Computed values

Formula; Case; Method; Remark; Result
reaction MoCp2Cl2* → MoCp2Cl* + Cl* on Mo(110) precovered with 9.1 NH per nm²; A = 1.75 nm²; optB88-vdW//rev-vdW-DF2; "the same calculation in rev-vdW-DF2 missed its lab check on clean surfaces' barriers; the layer rearranges into a higher form than its reference, and a lower one may exist; an adsorbed state may be short-lived; the layer has a lower arrangement that the search missed"; activation energy (E_a) relative to the adsorbed reactant state 0.07 eV
reaction IrCp(CO)2* → Ir(CO)2* + (Cp)* on Ir(211) precovered with 7.7 NH per nm²; A = 1.82 nm²; rev-vdW-DF2; "this method missed its lab check on clean surfaces' barriers; the barrier may be too high, as the path starts above the reactants' lowest state"; "activation energy (E_a) relative to the adsorbed reactant state 0.50 eV; transition-state energy referenced to the vapour-phase reactant -2.30 eV"
elementary step HCOOH* → HCOO* + H* on the Ru(0001) surface precovered by 1.9 chd nm⁻²; 1.59 nm² cell, chd: 1,3-cyclohexadiene; rev-vdW-DF2; this method missed its lab check on clean surfaces' barriers; "activation energy (E_a) relative to the adsorbed reactant state 0.15 eV; reverse activation energy relative to the separately adsorbed products 1.33 eV"
the reaction Rh(hfac)(CO)2* → Rh(CO)2* + hfac* on Rh(111) precovered with 7.6 O per nm²; 1.57 nm² cell, hfac: hexafluoroacetylacetonate; RPBE//rev-vdW-DF2; "the layer rearranges into a higher form than its reference, and a lower one may exist; the layer has a lower arrangement that the search missed; the barrier may be too high, as the path starts above the reactants' lowest state; the search may have missed a lower arrangement of the layer; the reactant is unbound in this method, so this means little"; activation energy (E_a) relative to the adsorbed reactant state 3.03 eV